Computed values

Calculations on Al5Ba5Sn in P-6m2, no. 187 with PBEsol+SOC yield a plasma energy ħω_p of 2.3 eV, a root-mean-square Fermi velocity of 0.43 ×10⁶ m/s, a total DOS at the Fermi level (both spins) of 0.34 per eV per atom, an electron–phonon coupling constant λ of 0.35, a transport e-ph coupling strength (λ_tr) of 0.36 and a λ_tr-weighted median phonon energy of 10 meV.

With PBEsol+SOC, we obtain for In2Ir3Ti2 in R-3m, no. 166 a plasma energy ħω_p of 3.2 eV, a root-mean-square Fermi velocity of 0.40 ×10⁶ m/s, a total DOS at the Fermi level (both spins) of 0.43 per eV per atom, an electron–phonon coupling constant λ of 0.25, a transport e-ph coupling strength (λ_tr) of 0.24 and a λ_tr-weighted median phonon energy of 14 meV.

Calculations on Mg3Rh4Si in I4/mmm, no. 139 with DFT-r2SCAN yield a Drude plasma frequency in the a direction of 6.0 eV and a plasma energy along the c axis of 5.6 eV.

Calculations on GaGe3Y4 in Pmm2, no. 25 with DFT-r2SCAN yield a plasma energy ħω_p of 3.5 eV, a root-mean-square Fermi velocity of 0.46 ×10⁶ m/s, an Allen–Dynes logarithmically averaged phonon energy of 17 meV, an Allen–Dynes root-mean-square phonon frequency ω_2 of 18 meV, an EPC constant λ × second moment of the phonon energy ⟨ω²⟩ of 99 meV² and a phonon energy at 50% of the integrated e-ph coupling strength λ of 17 meV.

Calculations on SrCoSi in P4/nmm with DFT-r2SCAN yield a plasma energy ħω_p of 3.3 eV, a root-mean-square Fermi velocity of 0.46 ×10⁶ m/s, a total DOS at the Fermi level (both spins) of 0.46 per eV per atom, an electron–phonon coupling constant λ of 0.17, a transport e-ph coupling strength (λ_tr) of 0.18 and a λ_tr-weighted median phonon energy of 19 meV.

With DFT-r2SCAN, we obtain for AuNb2Sn in I4/mmm, no. 139 a plasma energy ħω_p of 4.6 eV, a root-mean-square Fermi velocity of 0.71 ×10⁶ m/s, an Allen–Dynes logarithmically averaged phonon energy of 15 meV, an Allen–Dynes root-mean-square phonon frequency ω_2 of 18 meV, an EPC constant λ × second moment of the phonon energy ⟨ω²⟩ of 79 meV² and a phonon energy at 50% of the integrated e-ph coupling strength λ of 16 meV.

Calculations on Pt7Sb in Fm-3m with DFT-r2SCAN yield a plasma energy ħω_p of 3.8 eV, a root-mean-square Fermi velocity of 0.26 ×10⁶ m/s, a total DOS at the Fermi level (both spins) of 1.31 per eV per atom, an electron–phonon coupling constant λ of 0.68, a transport e-ph coupling strength (λ_tr) of 0.77 and a λ_tr-weighted median phonon energy of 7.0 meV.

With DFT-r2SCAN, we obtain for OZn2Zr4 in C2/m, no. 12 a plasma energy ħω_p of 3.6 eV, a root-mean-square Fermi velocity of 0.32 ×10⁶ m/s, a total DOS at the Fermi level (both spins) of 0.88 per eV per atom, an electron–phonon coupling constant λ of 0.81, a transport e-ph coupling strength (λ_tr) of 0.98 and a λ_tr-weighted median phonon energy of 15 meV.

With DFT-r2SCAN, we obtain for CrB-type GeY a plasma energy ħω_p of 3.9 eV, a root-mean-square Fermi velocity of 0.54 ×10⁶ m/s, a total DOS at the Fermi level (both spins) of 0.44 per eV per atom, an electron–phonon coupling constant λ of 0.32, a transport e-ph coupling strength (λ_tr) of 0.37 and a λ_tr-weighted median phonon energy of 18 meV.

With DFT-r2SCAN, we obtain for AsNbSi in P4/nmm, no. 129 a plasma energy ħω_p of 2.1 eV, a root-mean-square Fermi velocity of 0.44 ×10⁶ m/s, an Allen–Dynes logarithmically averaged phonon energy of 20 meV, an Allen–Dynes root-mean-square phonon frequency ω_2 of 25 meV, an EPC constant λ × second moment of the phonon energy ⟨ω²⟩ of 100 meV² and a phonon energy at 50% of the integrated e-ph coupling strength λ of 20 meV.

Calculations on NbSi2Ti2 in P4/mbm, no. 127 with DFT-r2SCAN yield a plasma energy ħω_p of 3.5 eV, a root-mean-square Fermi velocity of 0.40 ×10⁶ m/s, an Allen–Dynes logarithmically averaged phonon energy of 28 meV, an Allen–Dynes root-mean-square phonon frequency ω_2 of 33 meV, an EPC constant λ × second moment of the phonon energy ⟨ω²⟩ of 260 meV² and a phonon energy at 50% of the integrated e-ph coupling strength λ of 28 meV.

With PBEsol+SOC, we obtain for La3STe2 in P-3m1, no. 164 a Drude plasma frequency in the a direction of 3.7 eV and a plasma energy along the c axis of 4.0 eV.

Calculations on Ni3Sn4 in C2/m, no. 12 with DFT-r2SCAN yield a plasma energy ħω_p of 4.9 eV, a root-mean-square Fermi velocity of 0.66 ×10⁶ m/s, a total DOS at the Fermi level (both spins) of 0.38 per eV per atom, an electron–phonon coupling constant λ of 0.26, a transport e-ph coupling strength (λ_tr) of 0.27 and a λ_tr-weighted median phonon energy of 15 meV.

With DFT-r2SCAN, we obtain for Ge2Rh2Y in I4/mmm, no. 139 a plasma energy ħω_p of 4.1 eV, a root-mean-square Fermi velocity of 0.45 ×10⁶ m/s, a total DOS at the Fermi level (both spins) of 0.56 per eV per atom, an electron–phonon coupling constant λ of 0.42, a transport e-ph coupling strength (λ_tr) of 0.46 and a λ_tr-weighted median phonon energy of 15 meV.

With DFT-r2SCAN, we obtain for Sn2Se3 in P-3m1 a plasma energy ħω_p of 2.6 eV, a root-mean-square Fermi velocity of 0.47 ×10⁶ m/s, a total DOS at the Fermi level (both spins) of 0.31 per eV per atom, an electron–phonon coupling constant λ of 0.74, a transport e-ph coupling strength (λ_tr) of 0.73 and a λ_tr-weighted median phonon energy of 8.5 meV.

With PBEsol+SOC, we obtain for MoNb2Sn in P42/mmc, no. 131 a Drude plasma frequency in the a direction of 2.2 eV and a plasma energy along the c axis of 2.3 eV.